At the DD-PBE0 on HSE06 geometries level, a Ge substitutional neighboring a N interstitial in diamond cubic silicon (charge 0, spin 1/2, about Cs symmetry, nucleus: Si with 4 Si at 2.33 to 2.36 Å, 3.73 Å from the atom with the most spin, mean of 2 alike) shows a Voronoi spin population of the atom of 0.030 electrons.